According to LAK, ScNiGa2 intermetallic (Cmcm, No. 63) (relaxed using the r2SCAN functional, a the shortest axis and b the longest) has a ⟨vF⟩ of 5.64 ×10⁵ m/s.
According to PBEsol, La2Au intermetallic (Pnma, No. 62) (r2SCAN-relaxed structure, b < a < c) has a ⟨vF⟩ of 2.98 ×10⁵ m/s.
According to r2SCAN + spin-orbit coupling, Ba2BiSb2 (Immm) (r2SCAN structure, axes a < b < c) (remark: without dispersion, so weakly bound layers or chains may lie too far apart) has a ⟨vF⟩ of 7.39 ×10⁵ m/s.
According to PBEsol, LuPdSn intermetallic (P-62m, No. 189) (r2SCAN-relaxed structure) has a ⟨vF⟩ of 5.30 ×10⁵ m/s.
At the LAK level, filled skutterudite LaFe4P12 (r2SCAN-relaxed structure) shows a ⟨vF⟩ of 2.04 ×10⁵ m/s.
At the r2SCAN + spin-orbit coupling level, MgAu2Ga intermetallic (P63/mmc, No. 194) (r2SCAN-relaxed structure) shows a ⟨vF⟩ of 11.5 ×10⁵ m/s.
At the PBEsol level, Hg (P6/mmm) (r2SCAN structure) (remark: the lattice has imaginary phonons at 295 K in one or more functionals) shows a ⟨vF⟩ of 11.9 ×10⁵ m/s.
At the r2SCAN level, platinum thallium arsenide (Pt5TlAs) (P4/mmm, No. 123) (r2SCAN-relaxed structure) shows a ⟨vF⟩ of 6.68 ×10⁵ m/s.